DFT results

DFT-HSE06 gives an O vacancy with added 2 H near the interface of SiO2 on the polar faces of 4H-SiC (0.9 Å into the amorphous SiO2 from interface 1, the Si face, (0001), of 4H-SiC against SiO2) (remark: one site in one model) a net spin moment (charge state 0) of 0.00 μB.